First-principles data

Crystal, Symmetry, Case, Functional, EA [eV]
Ge2Se3S, Cm, "(40-1) surface, ending in Se over Se, from the bulk band edges", HSE06, 4.29
(1 0 -1) C8H4O4Sn surface, C2, "O-terminated, with HO beneath, from the bulk band edges", HSE06, 3.44
(1 0 2) Cs1 I4 surface, P2_1/c, "I-terminated, with CsI beneath, from the bulk band edges", r²SCAN+rVV10, 4.01
Al5C3N, P63mc, "(21-30) surface, ending in Al3CN over Al4C4, from the bulk band edges", r2SCAN, 3.17
(0 0 1) Ag2 In2 S3 Te1 surface, C2, "S-terminated, with In beneath, from the bulk band edges", HSE06, 5.03
(0001) Ca1 N2 Sn2 surface, R-3m, "Sn-terminated, with N beneath, from the bulk band edges", r²SCAN+rVV10, 4.01
(1 1 -1) Al1 Cu1 S1 Se1 surface, Cc, "S-terminated, with Al beneath, from the bulk band edges", r2SCAN, 3.55
(1 1 -1) Mn1 O5 S1 surface, C2/c, "O-terminated, with Mn beneath, from the bulk band edges", r²SCAN+U, 6.26
RbIn3S5, P2/m, "(001) surface, ending in half a plane of Rb over S, from the bulk band edges", HSE06, 3.56
(0 0 1) chalcopyrite ZnSiAs2 surface, -, "terminated by half a layer of As, with ZnSi beneath, from the bulk band edges", HSE06, 3.84
(0001) Mn1 Pt3 Se8 surface, R-3m, "terminated by 4 Se, with MnPt3 beneath, from the bulk band edges", r²SCAN+rVV10, 5.24
(0001) CdI2-type GeI2 surface, P-3m1, "I-terminated, with Ge beneath, from the bulk band edges", HSE06, 3.58